DFT results

Compound & Functional & Remark & log10(k$_{f}$/s⁻¹) at 200 °C & log10(k$_{f}$/s⁻¹) at 300 °C & log10(k$_{f}$/s⁻¹) at 400 °C & log₁₀(k_−1/s⁻¹), reverse step, per site with θ = 1 for each reacting adsorbate, T = 300 °C & log10 of the reaction probability per gas-surface collision at 300 °C \\
\hline
the reaction CH3CHCH2* → CH3CHCH* + H* on Co(0001) & harmonic transition-state theory on optB88-vdW//rev-vdW-DF2 & the same calculation in rev-vdW-DF2 missed its lab check on barriers & 8.6 & 9.5 & 10.1 & 8.7 & 0.0 \\